crystal  functional  remark  result
film of Co<sub>2</sub>Si(001) on CaO(100)  r2SCAN+rVV10 with HSE06 band edges  this method failed a lab check: a barrier's change between two metals on one substrate  n-type Schottky barrier height 2.31 eV; p-type Schottky barrier height 3.00 eV
Fm-3m Pt(111) on Pnma YCuS2(100)  r2SCAN+rVV10 with HSE06 band edges  this method failed a lab check: a barrier's change between two metals on one substrate  n-type Schottky barrier height 1.05 eV; p-type Schottky barrier height 1.61 eV
P-6m2 ZrTe(11-20) on R-3m AgInO2(11-20)  r2SCAN+rVV10 with HSE06 band edges  this method failed a lab check: a barrier's change between two metals on one substrate  n-type Schottky barrier height -0.101 eV; p-type Schottky barrier height 1.72 eV
film of Nb<sub>5</sub>Si<sub>3</sub>(100) on ZnO<sub>2</sub>H<sub>2</sub>(101)  r2SCAN+rVV10 with HSE06 band edges  this method failed a lab check: a barrier's change between two metals on one substrate  n-type Schottky barrier height 0.986 eV; p-type Schottky barrier height 3.94 eV
Ni(001) deposited on Y<sub>2</sub>O<sub>3</sub>(110) (bixbyite structure)  r2SCAN+rVV10 with HSE06 band edges  -  n-type Schottky barrier height 2.26 eV
film of Re(10-11) on GaP(110)  r2SCAN+rVV10 with HSE06 band edges  this method failed a lab check: a barrier's change between two metals on one substrate  n-type Schottky barrier height 1.10 eV; p-type Schottky barrier height 1.11 eV
P63/mmc Mo2GaC(0001) on F-43m SiGe(110)  r2SCAN+rVV10 with HSE06 band edges  this method failed a lab check: a barrier's change between two metals on one substrate  n-type Schottky barrier height 0.580 eV; p-type Schottky barrier height 0.428 eV
film of LaGa<sub>2</sub>(0001) on GaSe(0001) [P6<sub>3</sub>/mmc]  r2SCAN+rVV10 with HSE06 band edges  this method failed a lab check: a barrier's change between two metals on one substrate  n-type Schottky barrier height 0.792 eV; p-type Schottky barrier height 1.00 eV
ML ZrS<sub>3</sub>/NiAl(110) interface  r2SCAN+rVV10 with HSE06 band edges  the sheet didn't stay whole; this method failed a lab check: a barrier's change between two contacts, against spectra  n-type Schottky barrier height 0.252 eV; p-type Schottky barrier height 1.77 eV
film of Ag(100) on LiCl(100)  r2SCAN+rVV10 with HSE06 band edges  this method failed a lab check: a barrier's change between two metals on one substrate  n-type Schottky barrier height 3.75 eV; p-type Schottky barrier height 4.14 eV